Computed values

Compound & Case & Functional & Remark & Result \\
\hline
amorphous Si2N2O with 1.7 NH2, 3.4 OH and 3.4 NH per nm², after adsorbing 5.1 HF per nm² & 1.18 nm² cell & r2SCAN+rVV10 & a rebuilt layer, which a real surface needn't reach; one patch of a glass that a learned potential made; the starting surface has a lower form & q_N from Bader analysis before modification, averaged over surface N that will bond to 1 added H -2.31 e; post-modification mean Bader charge of surface N bound to 1 added H -1.92 e; d$_{bb}$(N–Si), mean over intact back bonds, before modification, surface N bonded to 1 added H 1.735 angstrom; mean d(N–Si) of intact back bonds, post-modification, surface N with 1 added H 1.709 angstrom \\
reconstructed alpha-cristobalite SiO$_2$(101) slab with NH$_2$, 0.6 HF per nm² adsorbed & 1.63 nm² slab cell & r2SCAN+rVV10 & the surface is metastable, as it has a lower form & q_Si from Bader analysis before modification, averaged over surface Si that will bond to 1 added F 3.33 e; post-modification mean Bader charge of surface Si bound to 1 added F 3.37 e; d$_{bb}$(Si–O), mean over intact back bonds, before modification, surface Si bonded to 1 added F 1.621 angstrom; mean d(Si–O) of intact back bonds, post-modification, surface Si with 1 added F 1.605 angstrom \\
initially bare MgO(100), after replacing 11.4 O per nm² by S & 1.41 nm² cell & r2SCAN+rVV10 & a rebuilt layer, which a real surface needn't reach; the slab may be too thin & mean Bader charge of lifted surface Mg bonded to 4 S from the added atoms, before modification 1.74 e; ⟨q$_{Bader}$⟩ after modification, lifted surface Mg bonded to 4 added S 1.67 e \\
HBr-covered rutile SnO$_2$(110) (2.3 HBr/nm², initially bare) & 1.29 nm² slab cell & r2SCAN+rVV10 & sensitive to the slab's thickness & q_O from Bader analysis before modification, averaged over surface O that will bond to 1 added H -1.22 e; post-modification mean Bader charge of surface O bound to 1 added H -1.26 e; d$_{bb}$(O–Sn), mean over intact back bonds, before modification, surface O bonded to 1 added H 1.978 angstrom; mean d(O–Sn) of intact back bonds, post-modification, surface O with 1 added H 2.101 angstrom \\
O/H:Ge(100)-(2×1) (one H on every dimer atom, 18.8 O nm⁻²) & 1.28 nm² slab cell & r2SCAN+rVV10 & a rebuilt layer, which a real surface needn't reach & q_Ge from Bader analysis before modification, averaged over surface Ge that will bond to 2 added O -0.01 e; post-modification mean Bader charge of surface Ge bound to 2 added O 1.28 e; mean d(Ge–Ge) of intact back bonds, pre-modification, surface Ge receiving 2 added O 2.461 angstrom; mean interatomic distance along intact Ge–Ge back bonds in the modified surface, for surface Ge binding 2 added O 2.441 angstrom \\
NiAl(110) slab, initially bare, with N surface coverage of 17.3 atoms per square nanometre & 0.92 nm² slab cell & r2SCAN+rVV10 & a rebuilt layer, which a real surface needn't reach; r2SCAN+rVV10's magnetism here may be an artefact & q_Ni from Bader analysis before modification, averaged over surface Ni that will bond to 1 added N -1.76 e; d$_{bb}$(Ni–Al), mean over intact back bonds, before modification, surface Ni bonded to 1 added N 2.463 angstrom \\
initially bare NbN(100) after substitution of 7.7 N per nm², each by 3 F & 0.78 nm² slab cell & r2SCAN+rVV10 & a rebuilt layer, which a real surface needn't reach; r2SCAN+rVV10's magnetism here may be an artefact; the slab may be too thin & q_Nb from Bader analysis before modification, averaged over surface Nb that will bond to 1 added F 1.84 e; post-modification mean Bader charge of surface Nb bound to 1 added F 1.93 e; d$_{bb}$(Nb–N), mean over intact back bonds, before modification, surface Nb bonded to 1 added F 2.207 angstrom; mean d(Nb–N) of intact back bonds, post-modification, surface Nb with 1 added F 2.197 angstrom \\
initially bare ZrN(100) after substitution of 1.2 N/nm² by O & 0.84 nm² slab cell & r2SCAN+rVV10 & - & q_Zr from Bader analysis before modification, averaged over surface Zr that will bond to 1 added O 1.98 e; post-modification mean Bader charge of surface Zr bound to 1 added O 1.96 e; d$_{bb}$(Zr–N), mean over intact back bonds, before modification, surface Zr bonded to 1 added O 2.268 angstrom; mean d(Zr–N) of intact back bonds, post-modification, surface Zr with 1 added O 2.240 angstrom \\
initially bare Si0.5Ge0.5(100), with buckled dimers (p(2×2)), after adsorbing 9.8 H per nm² & 1.23 nm² cell & r2SCAN+rVV10 & a rebuilt layer, which a real surface needn't reach; one random arrangement of the alloy & q_Si from Bader analysis before modification, averaged over surface Si that will bond to 1 added H 0.02 e; post-modification mean Bader charge of surface Si bound to 1 added H 0.86 e; average length of intact back bonds to Ge and Si before modification, for surface Si that bonds to 1 added H 2.348 angstrom; average bond length d$_{avg}$ of unbroken back bonds to Ge and Si (modified surface, surface Si bonded to 1 added H) 2.376 angstrom \\
initially bare Ir(111), after adsorbing 1.3 O per nm² & 0.76 nm² cell & r2SCAN+rVV10 & - & q_Ir from Bader analysis before modification, averaged over surface Ir that will bond to 1 added O -0.07 e; post-modification mean Bader charge of surface Ir bound to 1 added O 0.20 e; mean d(Ir–Ir) of intact back bonds, pre-modification, surface Ir receiving 1 added O 2.699 angstrom; mean interatomic distance along intact Ir–Ir back bonds in the modified surface, for surface Ir binding 1 added O 2.730 angstrom \\
initially bare W(110), after adsorbing 10.6 N per nm² & 0.85 nm² cell & r2SCAN+rVV10 & a rebuilt layer, which a real surface needn't reach & mean Bader charge of lifted surface W bonded to 3 N from the added atoms, before modification -0.07 e; ⟨q$_{Bader}$⟩ after modification, lifted surface W bonded to 3 added N 1.49 e; ⟨d_W–W⟩ of intact back bonds prior to surface modification (lifted surface W bearing 3 added N) 2.739 angstrom; W–W distance following modification, averaged over the intact back bonds of a lifted surface W carrying 3 added N 2.596 angstrom \\
initially bare tetragonal SrTiO3(001), SrO-ended, after replacing 2.5 O per nm² by 2 Br each & 1.21 nm² cell & r2SCAN+rVV10 & a rebuilt layer, which a real surface needn't reach & mean Bader charge of lifted surface Sr bonded to 4 Br from the added atoms, before modification 1.61 e; ⟨q$_{Bader}$⟩ after modification, lifted surface Sr bonded to 4 added Br 1.60 e; mean bond length before surface treatment for the retained back bonds to oxygen of a lifted surface strontium atom binding 4 added Br 2.756 angstrom; avg. Sr–O backbond length, post-modification (intact bonds only, raised surface Sr with 4 added Br attached) 2.475 angstrom \\